Computed values

At the B2GP-PLYP-D3(BJ)//ωB97X-D3(BJ) level, the reaction RuO2I(g) + e⁻ → RuOI⁻(g) + O(g) (remark: not checked against measurements) shows a 0 K thermochemical limit for the reaction of 3.06 eV. According to r²SCAN on r²SCAN+rVV10 geometries, a C atom (bonded to H and 2 C) of intact adsorbed acetylacetone (enol) on amorphous HfO2 surface at a coverage of 6.7 OH per nm² (surface coverage 0.84 nm⁻²) (remark: one small patch, and a learned potential made the glass) has a Bader effective charge of carbon in the ground state of 0.06 e, a final-state partial charge on C from Bader analysis, including the charge of the core hole of -1.23 e and a Bader electrons gained by the adsorbate upon core-hole creation (overestimates the charge transfer) of 0.11.